First-principles data

Crystal	Space group	Method	Result
Cs<sub>2</sub>SrP<sub>2</sub>O<sub>6</sub>	R-3m, No. 166	r2SCAN	magnitude of e²qQ/h at the Sr site 28.2 MHz; position of the highest-frequency peak in the strontium NQR spectrum 4.70 MHz; EFG V<sub>zz</sub> (P) -0.69 ×10²¹ V/m²; electric field gradient asymmetry η at the phosphorus nucleus 0.00; EFG V<sub>zz</sub> (O) 7.67 ×10²¹ V/m²; electric field gradient asymmetry η at the oxygen nucleus 0.27
Li<sub>3</sub>Cr<sub>3</sub>TiO<sub>8</sub>	R-3m, No. 166	r²SCAN+U	conduction-band effective mass 3.70 m0
Ca<sub>2</sub>IrGa<sub>2</sub>	C2/c, No. 15	r2SCAN	Ca 3d partial density of states at the Fermi level per eV per Ca atom 0.49; Ir 5d partial density of states at the Fermi level per eV per Ir atom 0.48; Ga 4s partial density of states at the Fermi level per eV per Ga atom 0.036; Ga 4p partial density of states at the Fermi level per eV per Ga atom 0.60
BaMn<sub>2</sub>Se<sub>3</sub>	Cmcm, No. 63	r²SCAN+rVV10	elastic stiffness C11 88.6 GPa; elastic stiffness C12 34.7 GPa; elastic stiffness C13 31.7 GPa; elastic stiffness C22 76.8 GPa; elastic stiffness C23 26.1 GPa; elastic stiffness C33 81.9 GPa
TlZnF6	R-3	r2SCAN	net spin moment 0.12 μ_B/atom
SrRhAlSi2	I-4m2	r2SCAN	interband part of Im ε(ω) at a photon energy of 3 eV 13; interband part of Im ε(ω) at a photon energy of 5 eV 9.4
CsNaPuCl<sub>6</sub>	P-31c, No. 163	r²SCAN+U	minimum Pu–Cl interatomic distance 2.61 Å; minimum Na–Cl interatomic distance 2.80 Å; minimum Cs–Cl interatomic distance 3.50 Å
Ba<sub>2</sub>MgPoO<sub>6</sub>	Fm-3m, No. 225	r2SCAN	calculated E<sub>gap</sub> 1.04 eV
Ba<sub>3</sub>SrSn<sub>12</sub>	Pmm2, No. 25	r2SCAN	EFG V<sub>zz</sub> (Sr) 1.84 ×10²¹ V/m²; electric field gradient asymmetry η at the strontium nucleus 0.36; magnitude of e²qQ/h at the Sr site 13.6 MHz; position of the highest-frequency peak in the strontium NQR spectrum 2.24 MHz
CaMgZn<sub>11</sub>	C2/m, No. 12	r2SCAN	elastic stiffness C11 106 GPa; elastic stiffness C12 57.0 GPa; elastic stiffness C13 36.3 GPa; elastic stiffness C22 108 GPa; elastic stiffness C23 64.8 GPa; elastic stiffness C33 133 GPa
Ra<sub>2</sub>H<sub>2</sub>Po	I4/mmm, No. 139	r²SCAN shifted to the HSE06 gap+SOC	static refractive index n(0) 2.39; electronic contribution to the dielectric constant 5.72; index of refraction n for 589 nm light 2.67; optical anisotropy Δn in the long-wavelength limit 0.015; birefringence at a wavelength of 589 nm 0.054; direct-transition absorption onset at α = 1 × 10⁴ cm⁻¹ 1.85 eV
Hf5Mn4Rh	P4/mmm	r²SCAN+SOC	MAE per unit volume -1.02 MJ/m³; E<sub>MCA</sub> -0.53 meV per magnetic atom
Ca3ScPd4	P4/mmm	r2SCAN	Ca 3d partial density of states at the Fermi level per eV per Ca atom 0.30; Sc 3d partial density of states at the Fermi level per eV per Sc atom 0.80; Pd 4d partial density of states at the Fermi level per eV per Pd atom 0.15
Cs<sub>2</sub>Sn<sub>2</sub>Se<sub>3</sub>	P-1, No. 2	r²SCAN+rVV10	splitting of the top two valence bands 0.62 eV
CuCrSe<sub>2</sub>	R3m, No. 160	r2SCAN	mean Bader effective charge Q<sub>B</sub> of Cu 0.44 e; mean Bader effective charge Q<sub>B</sub> of Cr 1.24 e; mean Bader effective charge Q<sub>B</sub> of Se -0.84 e
PdAuTeO6	C2/c	r2SCAN	shear modulus μ 44.7 GPa; elastic modulus 119 GPa; Poisson ratio 0.33; crystallographic density D<sub>x</sub> 7.76 g/cm³; incompressibility K 106 GPa; universal anisotropy 1.1
Y<sub>6</sub>BiAs<sub>2</sub>S<sub>3</sub>	C2/m, No. 12	r2SCAN	EFG V<sub>zz</sub> (Bi) -3.97 ×10²¹ V/m²; electric field gradient asymmetry η at the bismuth nucleus 0.45; magnitude of e²qQ/h at the Bi site 40.5 MHz; position of the highest-frequency peak in the bismuth NQR spectrum 6.64 MHz; EFG V<sub>zz</sub> (As) 2.02 ×10²¹ V/m²; electric field gradient asymmetry η at the arsenic nucleus 0.05
Ti<sub>6</sub>CuGa	P4/mmm, No. 123	r2SCAN	mean Bader effective charge Q<sub>B</sub> of Ti 0.59 e; mean Bader effective charge Q<sub>B</sub> of Cu -1.80 e; mean Bader effective charge Q<sub>B</sub> of Ga -1.73 e
Sc<sub>2</sub>RuZn	Fm-3m, No. 225	r2SCAN	E<sub>f</sub> -0.52 eV/atom
C4H14CdCl2N2O5S	P21	r²SCAN+rVV10	mean atoms-in-molecules (AIM) basin volume for N 10.8 Å3; mean atoms-in-molecules (AIM) basin volume for H 4.3 Å3; mean atoms-in-molecules (AIM) basin volume for Cd 15.3 Å3; mean atoms-in-molecules (AIM) basin volume for C 7.7 Å3; mean atoms-in-molecules (AIM) basin volume for O 17.0 Å3; mean atoms-in-molecules (AIM) basin volume for S 3.5 Å3
Cs<sub>4</sub>TlCa<sub>3</sub>F<sub>12</sub>	Im-3m, No. 229	r2SCAN	minimum Ca–F interatomic distance 2.21 Å; minimum Tl–F interatomic distance 2.36 Å; minimum Cs–F interatomic distance 3.23 Å
C<sub>14</sub>H<sub>15</sub>N<sub>3</sub>	Cc, No. 9	r²SCAN+rVV10	splitting of the top two valence bands 0.00 eV
NaTl<sub>2</sub>F<sub>3</sub>	Immm, No. 71	r²SCAN+rVV10	E<sub>hull</sub> 62 meV atom⁻¹; cohesive energy E<sub>c</sub> 3.61 eV/atom; crystallographic density D<sub>x</sub> 7.67 g/cm³; spin-orbit-corrected formation energy per atom -2.133 eV/atom
Ti<sub>2</sub>Zn<sub>3</sub>In<sub>3</sub>	Pmmm, No. 47	r2SCAN	reflectivity at 450 nm 41 %; reflectivity at 550 nm 50 %; reflectivity at 633 nm 52 %; reflectivity at 650 nm 52 %